{"formula": "(010)-oriented NiFeB2 surface", "sg": "P21/m, #11", "case": "film 9.0 angstroms in thickness", "xc": "DFT (PBE)", "remark": "doubtful: it includes the strain energy of another functional's geometry", "surface energy per unit area [J/m2]": 3.1}
{"formula": "(001)-oriented C49 ZrSi2 surface", "case": "film 7.4 angstroms in thickness", "xc": "DFT (PBE)", "avg. NN distance r_NN [Å]": 2.526, "extent of the slab's atomic coordinates along the surface normal [Å]": 5.744, "closest atom–atom distance [Å]": 2.390}
{"formula": "GeSi5", "sg": "Cmc21", "case": "neutral Si vacancy (site 5 of 5), 36-atom cell, Ge-rich", "xc": "MACE-MPA-0 (machine-learned potential)", "E_form [eV]": 2.3}
{"formula": "WMoS2Te2", "sg": "P3m1", "case": "neutral Mo vacancy, 24-atom cell, from the pure elements", "xc": "DFT (LDA)", "remark": "doubtful: it includes the strain energy of another functional's geometry", "E_form [eV]": 4.2}
{"formula": "AlIn4N2Sb3", "sg": "R3m, #160", "xc": "DFT (PBEsol)", "remark": "doubtful: it includes the strain energy of another functional's geometry", "heat of formation [eV per atom]": 0.2}
{"formula": "Zn4Cd8SeS7Te4", "sg": "P1, #1", "xc": "Stillinger-Weber (force field)", "bulk modulus B [GPa]": 61}
{"formula": "SnMoS4", "sg": "Cm", "case": "sheet, 1 layer", "xc": "PBE+D3(BJ)", "cleavage energy E_cl [J/m2]": 0.5}
{"formula": "Al2PAs", "sg": "R3m", "case": "(11-20) surface, 7.9 Å film", "xc": "PBE+D4", "VBM depth below vacuum [eV]": 5.5}
{"formula": "TiPBr", "sg": "P3m1, #156", "case": "neutral titanium vacancy (VTi), 27-atom host supercell, chemical potentials taken from the elemental phases", "xc": "PBE+D2", "remark": "doubtful: it includes the strain energy of another functional's geometry", "E_form [eV]": 4.0}
{"formula": "ZrHf2Se6", "sg": "P-31m, #162", "case": "isolated sheet, 2L", "xc": "PBE0@PBE", "VBM depth below vacuum [eV]": 6.3}
{"formula": "WS2", "case": "neutral sulfur on the tungsten site (SW) in a sheet, supercell size: 36 atoms", "xc": "DFT (PBEsol)", "E_vac − E_CBM [eV]": 4.8}
{"formula": "NbTaHfC3", "sg": "I4mm, #107", "case": "tin-for-niobium substitution (SnNb), 1/5 substitution", "xc": "vdW-DF", "electronic density of states near the Fermi level (within about 0.4 eV) [states/eV per atom]": 0.292}
{"formula": "ZrHfCo4Si4", "sg": "Cmmm, #65", "xc": "DFT (PBE)", "mean atomic volume [A^3/atom]": 13}
{"formula": "Ge5STe4", "sg": "Cm", "case": "(010) surface, 6.1 Å film", "xc": "DFT (LDA)", "VBM depth below vacuum [eV]": 4.9}
{"formula": "Ag3Ti", "sg": "Imm2, #44", "xc": "DFT (PBE)", "density [g/cm3]": 8.759, "avg. NN distance r_NN [Å]": 2.864, "a-axis lattice constant [Å]": 2.864, "lattice constant b [Å]": 9.732, "c [Å]": 5.054, "average bond length from Ti to its 12 closest atoms [Å]": 2.923}
{"formula": "SrCaPb2Ti4O12", "sg": "I4/mmm", "xc": "SevenNet-l3i5 (machine-learned potential)", "heat of formation [eV per atom]": -2.7}